First-principles data

1. wurtzite AlN (space group P63mc), vacancy of Al, charge -2, spin 1/2, about Cs symmetry, nucleus: N with 3 Al at 1.87 to 1.88 Å, with the most spin: DD-PBE0 on HSE06 geometries isotropic hyperfine parameter A_iso of ¹⁴N 29.5 MHz, ¹⁴N dipolar HFCC A_dip (A∥ = A_iso + 2A_dip) 36.9 MHz, ¹⁴N quadrupole coupling constant e²qQ/h 5.35 MHz, integrated spin magnetization in the atom's Voronoi volume 0.812 electrons
2. beta-N4Si3, C at the Si position, charge +1, spin 1/2, about Cs symmetry, nucleus: N with 3 Si at 1.73 Å, 2.8 Å from the atom with the most spin, mean of 2 alike: HSE isotropic hyperfine parameter A_iso of ¹⁴N 1.25 MHz, ¹⁴N dipolar HFCC A_dip (A∥ = A_iso + 2A_dip) 1.11 MHz, ¹⁴N quadrupole coupling constant e²qQ/h -2.31 MHz, EFG asymmetry parameter η 0.09, integrated spin magnetization in the atom's Voronoi volume 0.015 electrons, s-orbital spin population in the atom's PAW sphere 0.001 electrons